Computed values

Co8Pt (I4/mmm) / TM / magnetic moment per atom 1.60 Bohr magnetons per atom
CaZrSeO6 (P312, No. 149) / GGA-PBEsol / elastic stiffness constant C33 111.4 GPa / elastic stiffness constant C44 39.54 GPa / VRH Poisson's ratio 0.302 / isotropic aggregate VP 6.201 km s⁻¹ / speed of sound (shear waves, polycrystal) 3.304 km s⁻¹ / ΘD (elastic) 469.2 K
NbWRu2Ni4Si10 (C2, No. 5) / MACE-MPA-0 (machine-learned potential) (remark: without LO-TO splitting) / top zone-centre optical mode 347 cm⁻¹
Ga2B4AsSb5 (Pmm2) / GGA-PBEsol / N(E) within ~0.4 eV of EF 0.073 states/eV per atom / polycrystalline shear modulus in the Voigt-Reuss-Hill approximation 57.91 GPa / E_VRH 141.8 GPa / VRH Poisson's ratio 0.224 / Vickers hardness HV from an empirical formula 8.744 GPa / isotropic aggregate VP 5.242 km s⁻¹
HfMoVS6 (P312, No. 149) / PBEsol+DMFT / largest screened d-shell local moment in the paramagnetic phase 0.968 μ_B / largest unscreened (instantaneous) d-shell local moment 1.990 μ_B / QP mass enhancement 1.655
Sc5SeP4 (R-3m) / MACE-MPA-0 (machine-learned potential) / compression modulus 88 GPa
Ir3Co4 (R3m, No. 160), uniaxial [1-100] strain of +1% / PET-OMat-S (machine-learned potential) / strain-induced change in total energy 1.538 meV atom⁻¹ / uniaxial stress σ (positive in tension) 3.764 GPa
BaAu3Cu2 (P6/mmm, No. 191) / DFT-LDA / N(E) within ~0.2 eV of EF 0.457 states/eV per atom
Ba2Cu6In (P-3m1, No. 164) / HSE / frequency of the lowest Γ-point optical mode (negative values denote imaginary frequencies) 47.40 cm⁻¹
PN2Br5 (P1, No. 1) / PET-MAD-S 1.6+D3(BJ) (machine-learned potential) (remark: doubtful: the cell isn't fully relaxed) / polycrystalline shear modulus in the Voigt-Reuss-Hill approximation 3.27 GPa / E_VRH 7.99 GPa / VRH Poisson's ratio 0.223
CuSn2 (Fm-3m, No. 225), keeping the IrSn2 lattice / GGA-PBEsol / compression modulus 82 GPa
Ti4AuC2As (P-6m2, No. 187), uniaxial [11-20] strain of +4.5% / r²SCAN / lattice parameter a 3.135 angstrom / c lattice constant 12.63 angstrom / theoretical density 7.313 g cm⁻³ / mean NN distance 2.264 angstrom / minimum first-shell distance around C 2.110 angstrom / distance from carbon to the furthest atom in its first coordination sphere 2.192 angstrom
V2GeO6 (C2/m, No. 12), in the ferromagnetic phase / WC (remark: doubtful: the average over energy may be far from the value at the Fermi level itself, and can even change the other way) / N(E) within ~0.4 eV of EF 0.528 states/eV per atom
Zr3VC3N (R3m, No. 160) / r²SCAN+D3(BJ) / cell volume per atom 11.6 Å³ per atom
alpha-PbO2-type SnO2 (Pbcn), -2.4% uniaxial strain along [001] / GGA-PBEsol / optical transition energy (median) 8.335 eV / strain-induced change in total energy 4.890 meV atom⁻¹ / uniaxial stress σ (positive in tension) -5.226 GPa
Ag2ScGaS4 (I-42m) / WC / calculated smallest valence-to-conduction band gap at the same k-point 1.315 eV